Computed values

| compound | functional | total energy change from the initial state [eV] |
|---|---|---|
| Si: the Si(001) surface with 1 As, 2 P and 2 H added, structure 01b88a | PBEsol | -0.05 |